1. SrAl2Ga2S7 in No. 2: PBEsol electron effective mass m* 0.35 m₀